At the transition-state theory on r²SCAN+rVV10 level, the reaction Ru(C6H6)(chd) → C12H13Ru* + H* (by C-H scission; Ru(C6H6)(chd) = (benzene)(1,3-cyclohexadiene)ruthenium) at a full inhibitor layer of bis(dimethylamino)dimethylsilane (bound by SiMe2(NMe2)2 → SiC6H17N2* + ½ H2; 1.9 per nm²) on bare Ru(0001) (1.57 nm² cell, gas at 10 Pa) (remark: not checked against measurements; an unconfirmed saddle; assumes that the H is carried off; the inhibitors move aside, over an unknown barrier; with estimated vibrations) shows a log10 of the net turnover frequency in s⁻¹ at 150 °C, neglecting competing reactions of -0.9, a log10 of the net turnover frequency in s⁻¹ at 250 °C, neglecting competing reactions of -1.0 and a log10 of the net turnover frequency in s⁻¹ at 350 °C, neglecting competing reactions of -1.0.